crystal, symmetry, case, functional, total magnetic moment per atom [μB/atom]
TmS, Fm-3m, "(001) surface, 5.5 Å film", PBEsol+SOC, 0.49